Computed values

* bare Ru(0001) slab, HfI4 adsorbed on a full inhibitor layer of bis(dimethylamino)dimethylsilane (bound by SiMe2(NMe2)2 → SiC6H17N2* + ½ H2; 1.9 per nm²), 1.57 nm² supercell: transition-state theory on optB88-vdW//r²SCAN+rVV10 (remark: not checked against measurements; it binds more strongly between the inhibitors; with estimated vibrations) log10 of the rate constant of molecular desorption in s⁻¹ (150 °C) 11.7, log10 of the rate constant of molecular desorption in s⁻¹ (250 °C) 12.9
* bare r-TiO2(110) (rutile phase), surface Ti atom (bonded to 5 O; 1.4 Å below the surface's top heavy atom; one of 6 alike): r²SCAN ΔSCF on r²SCAN+rVV10 geometries (remark: less sure, as electrons probably drifted into a level that the hole pulls down; less sure for a transition metal in a compound) core-level Ti 2p3/2 binding-energy shift (relative to the substrate's own line) 0.05 eV, final-state (screening) part of the Ti 2p3/2 shift (relative to the substrate's own line) 0.13 eV
* amorphous mixed oxide of indium, gallium and zinc in the atomic proportions 1:3:6, O atom (neighbours Ga at 1.82 Å (which has 3 O), Zn at 1.97 Å (5 O), In at 2.04 Å (5 O); 3.41 Å from the defect) at an O vacancy holding one H (charge 0; as H on metal; the missing O was bonded to 1 In, 2 Ga and 1 Zn; nearest metals Ga at 1.7 Å, Ga at 1.9 Å, Zn at 1.9 Å, In at 2.6 Å and Ga at 3.2 Å): HSE06 on r²SCAN geometries (remark: a learned potential made the glass; this form is never the stable one in HSE06) net s spin on the atom (in its PAW sphere) 0.003 electrons, net p spin on the atom (in its PAW sphere) 0.056 electrons
* bare Ir(111), etch step XeF2(g) → F (on 1 Ir) + XeF (on 1 Ir) (XeF2 breaking its Xe-F bond), 1.02 nm² cell: RPBE//r²SCAN+rVV10 (remark: not checked against measurements) reaction energy (from the separated reactants to the product) -0.88 eV
* interstitial C at the 52.2° Σ75 asymmetric GB in bcc Mo with (3 -4 0)/(2 -11 10) planes, MLIP stability rank 11/140 (rank 1 most stable), solute coverage 0.67 atoms/nm²: PBEsol + Landauer transport (remark: the same calculation in r2SCAN missed its lab check on pure metals' clean boundaries) specific resistance added to the clean boundary's 0.038 fΩ m², specific resistance 0.944 fΩ m², mean electron reflection probability (incident from the (3 -4 0) grain) 53.8 %, mean electron reflection probability (incident from the (2 -11 10) grain) 53.1 %, Landauer conductance per area 0.5662 ×10¹⁵ S/m²
* Fe single atom on pristine 1T-phase PtSe2 monolayer, free-standing, adsorption site, 48-atom periodic sheet: HSE06+rVV10 on r²SCAN+rVV10 geometries (remark: the spin state depends on the k-mesh) highest filled level relative to the vacuum (on the atom's side) -4.62 eV, lowest empty level relative to the vacuum (on the atom's side) -4.19 eV
* Cu substituting for Al at the Σ5 (310)[001] symmetric tilt grain boundary in CsCl-type RhAl, one solute atom per 0.84 nm²: PBEsol (remark: not checked against measurements) Rice-Wang change in the work of separation per solute atom (negative if embrittling) (solute at its most stable site on either fracture surface) 0.54 eV
* As dangling bond (backed by one Al, one Ga and one In) near the interface of Al2O3 on As-terminated In0.5Ga0.5As(001), 1.0 Å into the In0.5Ga0.5As from interface 2, the lower As-terminated (001) face of In0.5Ga0.5As against Al2O3, total charge 0, reaction: As• + H2 → As-H + H: RPBE (remark: one path at one site in one model; the released atom ends up bonded, not free; the end is hardly a minimum; not checked against measurements) reaction energy (final less initial state) 0.83 eV
* NH2- and NH-covered beta-phase Si3N4(0001) (6.0 and 6.0 per nm², respectively), surface N atom (bonded to 2 H and Si, and to Ga of the adsorbate; donating an H bond to N; level with the adsorbate-free surface's top heavy atom) beside intact adsorbed GaMe3, at a coverage of 0.67/nm²: r²SCAN ΔSCF on r²SCAN+rVV10 geometries (remark: its lab check passed, but had no case like this) core-level N 1s binding energy (from the vacuum level of the adsorbate-free surface, calibrated to one measured line) 402.54 eV, core-level N 1s binding-energy shift (relative to the substrate's own line) 2.12 eV, initial-state part of the N 1s shift (relative to the substrate's own line) 1.47 eV, final-state (screening) part of the N 1s shift (relative to the substrate's own line) 0.65 eV
* the gas-phase dissociative ionization e⁻ + AgH → Ag + H⁺ + 2 e⁻: r²SCAN-D4//ωB97X-D3(BJ) (remark: not checked against measurements) thermochemical threshold energy at 0 K 15.94 eV
* gas-phase dissociative ionization e⁻ + Htfac → CF3C(OH)CHCO⁺ + CH3 + 2 e⁻, parent molecule: trifluoroacetylacetone (enol): PBE0-D3(BJ)//ωB97X-D3(BJ) thermochemical threshold energy at 0 K 10.74 eV
* the gas-phase dissociative ionization e⁻ + CBr2I → CBrI⁺ + Br + 2 e⁻: B2GP-PLYP-D3(BJ)//ωB97X-D3(BJ) (remark: not checked against measurements) thermochemical threshold energy at 0 K 10.75 eV
* ordered Hf0.5Zr0.5O2 [Cmmm, no. 65], Al atom occupying a Zr lattice site: r²SCAN with HSE06 band edges + a polaron self-interaction correction (remark: the host's gap may be too narrow; the carriers probably lie mostly on the host's atoms; this method missed its lab check) transition level above valence band (0/-1) 0.99 eV, transition level below conduction band (0/-1) 4.31 eV
* the reaction CHCHCH* → CHCHC* + H* on Si-terminated C54-TiSi2(111): harmonic transition-state theory on rev-vdW-DF2 (remark: this method missed its lab check on barriers) log10 of the forward rate constant in s⁻¹ (200 °C) -0.2, log10 of the forward rate constant in s⁻¹ (300 °C) 2.2, log10 of the forward rate constant in s⁻¹ (400 °C) 3.9, log10 of the backward rate constant in s⁻¹ (300 °C, per site at unit coverages) 4.2
* amorphous InGaO_x (In/Ga = 1/1), In atom (neighbours O at 2.08, 2.10, 2.13 and 2.33 Å; nearest metal Ga at 3.05 Å; 1.89 Å from the defect) with the most spin in its sphere at an O vacancy (charge +1; the missing O was bonded to 1 In and 2 Ga; nearest metals Ga at 1.7 Å, In at 1.9 Å, Ga at 2.6 Å, Ga at 3.3 Å and In at 3.4 Å): LAK on r²SCAN geometries (remark: not checked against measurements; a learned potential made the glass; the isotropic part lacks core polarization; this form is never the stable one in HSE06) isotropic ¹¹⁵In hyperfine coupling 1979 MHz, principal ¹¹⁵In hyperfine value (smallest in size) 1886 MHz, principal ¹¹⁵In hyperfine value (middle in size) 1889 MHz, principal ¹¹⁵In hyperfine value (largest in size) 2163 MHz
* carbon (C) [Fd-3m, no. 227], intrinsic SF on (111), 2×10²⁰ h⁺/cm³ in the valence band: PBEsol on r²SCAN geometries (remark: not checked against measurements) fault energy 247 mJ/m²
* hydroxylated α-cristobalite SiO2(101) (single silanols, 4.9 OH/nm²), C atom (in C6H14NSi; bonded to 3 H and Si; one of 2 alike) of the adsorbed product of the step O-H* + SiMe3(NC4H8) → O-SiMe2(NC4H8)* + CH4, at a coverage of 0.61/nm²: r²SCAN ΔSCF on r²SCAN+rVV10 geometries (remark: not checked against measurements; the product may have lower forms) core-level C 1s binding-energy shift (relative to C bonded to 3 H and Si in gaseous SiMe3(NC4H8)) 0.31 eV, initial-state part of the C 1s shift (relative to C bonded to 3 H and Si in gaseous SiMe3(NC4H8)) 0.87 eV, final-state (screening) part of the C 1s shift (relative to C bonded to 3 H and Si in gaseous SiMe3(NC4H8)) -0.56 eV
* non-crystalline InGaZnO4 formed by cooling at 3 kelvin per picosecond, O atom (bonded to 1 In and 2 Ga; 2.08 Å from the defect) at interstitial H (charge -1; as a hydroxyl; nearest metals Ga at 2.4 Å, In at 2.7 Å, Ga at 2.7 Å, In at 2.9 Å and Ga at 3.2 Å): HSE06 on r²SCAN geometries (remark: such values missed their lab check; a learned potential made the glass; it may ionize in a larger cell; metals trap two of the electrons, and in HSE06 such forms are almost never as stable as charge +1) quadrupole coupling C_Q of ¹⁷O 4.98 MHz
* SrTiO3 (perovskite, 8 f.u.) with 1 N-for-O and 1 F-for-O substitutions, lowest-energy config. found, stress = 0, SG P1, pseudocubic a ≤ b ≤ c: PBEsol on r²SCAN+rVV10 geometries (remark: this method missed its lab check; its symmetry isn't settled) optical permittivity along a 6.17, optical permittivity along b 6.17, optical permittivity along c 5.98
* aqueous-phase reaction between H2O2 and GeH(OH)2(GeH3) forming H2O and Ge(OH)3(GeH3), pure water as a continuum only, non-dissociated solutes at 1 mol/L: PBE0-D3(BJ)/SMD//B3LYP-D4 (remark: checked against only a few measurements) Gibbs energy of reaction at 25 °C -378.7 kJ/mol
* rutile germanium(IV) oxide, Ge vacancy, charge -3, spin 1/2, about C1 symmetry, nucleus: O with 2 Ge at 1.77 to 1.78 Å, 2.79 Å from the atom with the most spin: HSE06 (remark: the sign means little, as η is near 1) quadrupole coupling eQVzz/h of ¹⁷O -6.95 MHz, field-gradient asymmetry η 0.90
* dissociative electron ionisation of an isolated Mo(CO)5(PH3) molecule into Mo(CO)4(PH3)⁺, neutral CO and 2 outgoing electrons: PBE0-D3(BJ)//ωB97X-D3(BJ) (remark: not checked against measurements) thermochemical threshold energy at 0 K 9.48 eV
* Ge–Si bond oxidation in Ge(SiH3)(OH)2-SiH3 (SiGe model cluster) by aqueous HO2⁻, 3 further explicit waters, etchant at 1 mol/L, a second alternative to the lowest path found, multistep oxidation: PBE0-D3(BJ)/SMD//B3LYP-D4 (remark: this method missed its lab check; rough, as a constrained structure stands in for a saddle; ωB97M-V's barriers for Ge and SiGe are far above those from measured etch rates) Gibbs energy barrier at 25 °C (largest rise from the reactants or any minimum reached first) 27.1 kJ/mol
* Si0.5Ge0.5(100)(2×1) with one H on each dimer atom and 4.9 HCl per nm² adsorbed onto it, 1.23 nm² surface cell: r²SCAN+rVV10 (remark: a rebuilt layer, which a real surface needn't reach; from a provisional projection; one random arrangement of the alloy) mean H-Si ICOHP (added H bonded to 1 Si) -6.13 eV, mean H-Si bond order ICOBI (added H bonded to 1 Si) 0.91
* reaction Zr(N(CH3)2)2(Cp)* → Zr(N(CH3)2)2* + (Cp)* on Si-terminated ZrSi2(021) (axes c < a < b): rev-vdW-DF2 (remark: the saddle has no imaginary mode on a rigid slab; the barrier may be far too high, as the path may not begin at the reactant's lowest pose; DFT didn't follow the whole path) Zr-C distance in the transition state (breaking bond) 3.22 Å, net Bader charge on the adsorbate in the transition state -0.43 e, zero-point correction to the forward barrier -0.09 eV
* gas-phase SiF4(NH3) fragmenting into SiF3(NH3) and atomic fluorine: r²SCAN-D4//ωB97X-D3(BJ) (remark: not checked against measurements) bond dissociation energy at 0 K 6.69 eV
* wurtzite Al0.67Sc0.33N with Ca on 8.33% of the cation sites and O on 8.33% of the anion sites, stress-free, one quasi-random Al28Sc16Ca4N44O4 cell, uniform polarization reversal through the layered hexagonal structure: r²SCAN (remark: the same calculation in r2SCAN+rVV10 missed its lab check; real films switch at far lower fields) intrinsic coercive field from the path's steepest slope (forward) 14.5 MV/cm, intrinsic coercive field from the path's steepest slope (backward) 13.8 MV/cm
* slab model of the tetragonal ZrO2 (001) surface (P42/nmc, free-standing, 6 cation layers), indexing cell 3.6 Å × 3.6 Å × 5.2 Å, HCl uptake of 1 per 26 Å² per side: LDA on r²SCAN+rVV10 geometries (remark: not checked against measurements) energy of the crystal that it was cut from relative to the bulk monoclinic (P21/c) phase 54.7 meV per cation
* amorphous HfO2 with 6.7 F per nm², reaction Hf* + 4 F* + 2 Si(CH3)3(OCH3)(g) → Hf vacancy + HfF2(OCH3)2(g) + 2 SiF(CH3)3(g) at a top Hf atom (originally bonded to 5 F and 1 O), 1.19 nm² cell: HSE06-D3(BJ)//r²SCAN+rVV10 (remark: r2SCAN+rVV10 missed its lab check on which materials etch; one patch of a glass that a learned potential made; the surface is metastable, as it has a lower form) overall reaction energy per atom removed 3.68 eV
* O at an interstitial site in amorphous In-Ga-Zn oxide (In:Ga:Zn = 1:2:1 at. ratio), at a site where it rests at charge 0 as a peroxide ion, with O bonded to Zn at 2.08 Å, Ga at 2.17 Å, In at 2.22 Å, and O bonded to Ga at 2.12 Å, In at 2.18 Å: r²SCAN (remark: a learned potential made the glass; not checked against measurements, and a related check on crystals missed; a single hole may be bound too weakly; one site in one model; a lower form of another sort isn't counted) transition level below conduction band (0/-1) 0.77 eV, transition level above valence band (0/-1) 0.64 eV
* cyclo[CH(SiCl2)CHCHCHCH](ads) → C5H5(ads) + SiCl2(ads) over Co/Si-terminated CoSi2 (110): r²SCAN+rVV10//rev-vdW-DF2 (remark: not checked against measurements) reaction energy (each species adsorbed separately) 0.36 eV
* gaseous SeH(NHtBu): PBE0-D3(BJ) Se-H distance (centre to ligand) 1.483 Å, Se-N distance (centre to ligand) 1.836 Å, intrinsic atomic orbital charge on the central Se 0.15 e, Bader charge on the central Se 0.45 e